Calculated properties

Calculations on orthorhombic Zr2Al2SiTe [Cmcm] with r2SCAN+rVV10 yield a magnetic moment of 0.00 μB per atom.
With r2SCAN+rVV10, we obtain for Zn15SiSe6S10 [R3m] a magnetic moment of 0.00 μB per atom.
Calculations on triclinic Ag5Cd3MnAlGe2Te6Se6 [P1] with r2SCAN+rVV10 (remark: the magnetic order is undecided) yield a magnetic moment of 0.21 μB per atom.
With DFT (r2SCAN), we obtain for orthorhombic SnSi23O48 [Cmmm] a magnetic moment of 0.00 μB per atom.
Calculations on tetragonal SrCu2Si2 [I4/mmm] with DFT (PBEsol) yield a magnetic moment of 0.00 μB per atom.
With r2SCAN+rVV10, we obtain for CaY10HfON11 [P4/mmm] a magnetic moment of 0.00 μB per atom.
With r2SCAN+U, we obtain for monoclinic Mg2NiO3 [C2/m] a magnetic moment of 0.00 μB per atom.
Calculations on orthorhombic Tl2SrCdF6 [Pmma] with r2SCAN+rVV10 yield a magnetic moment of 0.00 μB per atom.
With DFT (r2SCAN), we obtain for monoclinic GeO2 (germania) [C2/m] a magnetic moment of 0.00 μB per atom.
With DFT (r2SCAN), we obtain for monoclinic NiPd2Te2 [P21/m] a magnetic moment of 0.00 μB per atom.
Calculations on tetragonal CdB14As4P12 [P-42m] with DFT (PBEsol) yield a magnetic moment of 0.00 μB per atom.
With r2SCANh, we obtain for tetragonal Ca24Sn3XeO32 [P4/mmm] a magnetic moment of 0.00 μB per atom.
Calculations on orthorhombic Ni3N (nickel nitride) [Cmmm] with DFT (r2SCAN) yield a magnetic moment of 0.00 μB per atom.
With DFT (r2SCAN), we obtain for Zn4Se3S [R3m] a magnetic moment of 0.00 μB per atom.
With r2SCAN+rVV10, we obtain for cubic Sc3Pt5Bi4 [P-43m] a magnetic moment of 0.06 μB per atom.
With DFT (r2SCAN), we obtain for Ti3ReAl2 [P-3m1] (remark: the magnetic order is undecided) a magnetic moment of 0.00 μB per atom.
Calculations on hexagonal Zr15WN16 [P-6m2] with DFT (r2SCAN) yield a magnetic moment of 0.00 μB per atom.
Calculations on tetragonal RbCaAs [P4/nmm] with r2SCAN+rVV10 yield a magnetic moment of 0.00 μB per atom.
Calculations on monoclinic Mg16Ge16Sb31H [P2] with HSEsol yield a magnetic moment of 0.00 μB per atom.
With DFT (r2SCAN), we obtain for NaBa7Sr16Fe16N32 [Pm] a magnetic moment of 0.00 μB per atom.
With DFT (r2SCAN), we obtain for hexagonal RbTa3Mo6Si18N36 [P-6] a magnetic moment of 0.00 μB per atom.
With DFT (r2SCAN), we obtain for MgZn2-type TbTc2 (remark: 4f moments left out) a magnetic moment of 0.00 μB per atom.
Calculations on Li4Mn7O16 [R-3m] with r2SCAN+U (remark: the magnetic order is undecided) yield a magnetic moment of 0.11 μB per atom.
With hybrid DFT (HSE06), we obtain for orthorhombic ordered Ga0.75Al0.25N [Pmn21] a magnetic moment of 0.00 μB per atom.